First-principles data

| formula | system | method | remark | result |
|---|---|---|---|---|
| zinc-blende GeSi | interstitial Fe (Fe_i), ordered model, q = +1, spin moment 3 μB, without phonon-carrier scattering, n_def = 1×10²⁰ cm⁻³ | r2SCAN + T-matrix and Boltzmann transport | this method missed its lab check on dopants that give free carriers; leaves out scattering by the defect's spin or reorientation; rough, as its electronic state depends on the k-points; the real, disordered material conducts heat much less well | relative lowering of the 300 K lattice thermal conductivity 57 %; thermal resistivity increment ΔW (300 K) 10 m K/kW |
| (-111) facet of monoclinic HfO2 hydroxylated to 2.3 terminal and 2.3 bridging OH sites per nm² | band of the antisymmetric Ti-Cl stretch of Cl bonded to Hf and Ti (mixed with the antisymmetric Hf-O stretch of OH bonded to two Hf; one mode per cell) at the reacting site after the step O-H* + TiCl4 → O-TiCl3* + HCl, cell area 1.3 nm² | rev-vdW-DF2 | the product may have lower forms | mean length of the bonds involved in the stretch 2.333 angstrom |